When an O atom (bonded to 4 La at 2.31 to 2.61 Å; 6.1 Å into the amorphous La2O3 from the interface) in a stack of amorphous La2O3 on amorphous SiO2 is calculated with PBEsol ΔSCF on HSE06 geometries (remark: atoms' shifts narrowly missed their lab check; one small model of the interface), the oxygen 1s binding energy minus its average over the interior of the amorphous La$_{2}$O$_{3}$ layer is 0.21 eV, the initial-state component of the oxygen 1s chemical shift from the mean peak position inside the amorphous La$_{2}$O$_{3}$ is 0.20 eV and the O 1s binding-energy shift due to final-state effects (reference: average line inside the amorphous La$_{2}$O$_{3}$ film) is 0.01 eV.
We ran HSE06 ΔSCF on an O atom (bonded to 1 Si at 1.61 Å and 2 Hf at 2.17 to 2.21 Å; 0.5 Å into the amorphous HfO2 from the SiO2/HfO2 interface nearest the channel's lower face) in a stack of HfO$_{2}$/N-incorporated SiO$_{2}$ on (001) silicon (remark: atoms' shifts narrowly missed their lab check; one small model of the interface; includes this model's interface dipole) and found that its O 1s core-level shift relative to the mean binding energy inside the amorphous SiO$_{2}$ on the channel's top face is -0.16 eV.